Calculated properties

At the PET-OMAD-S (machine-learned potential) level, SnV2CGe2 (#119) (remark: doubtful: it relaxed to a cell whose proportions differ from the given one's by over 8%) shows a lowest optical phonon at the zone centre (negative if imaginary) of -91.32 cm⁻¹.
According to MACE-MPA-0 (machine-learned potential), RhTi5Al6 (#123) has a lowest optical phonon at the zone centre (negative if imaginary) of 66.08 cm⁻¹.
At the GGA-PBEsol level, AlGa2N3 (Imm2) shows a lowest optical phonon at the zone centre (negative if imaginary) of 173.5 cm⁻¹.
At the GFN1-xTB (tight binding) level, BAs (Fmm2) shows a lowest optical phonon at the zone centre (negative if imaginary) of -200.5 cm⁻¹.
According to GGA-PBEsol, Na2BiNbO6 (#146) has a lowest optical phonon at the zone centre (negative if imaginary) of 57.96 cm⁻¹, a mean electronic relative permittivity of 6.408 and a long-wavelength refractive index (mean over directions) of 2.531.
According to PET-OMat-S (machine-learned potential), AlSc4N5 (I4/m) has a lowest optical phonon at the zone centre (negative if imaginary) of -30.92 cm⁻¹.
At the GFN1-xTB (tight binding) level, InGaAlAs3 (P3m1) shows a lowest optical phonon at the zone centre (negative if imaginary) of 14.28 cm⁻¹.
At the RPBE level, cubic perovskite SrHfO3 (at 5 GPa) shows a lowest optical phonon at the zone centre (negative if imaginary) of 60.69 cm⁻¹.